Compound  System  Theory  Remark  Quadrupole coupling C_Q of ¹⁷O [MHz]
a-InGaZnO4 cooled at a rate of 270 × 10¹² K/s  O atom (bonded to 1 In, 1 Ga and 1 Zn at 1.86 to 2.06 Å), no defects, quench #2  HSE06 on r2SCAN geometries  such values missed their lab check; a learned potential made the glass  4.06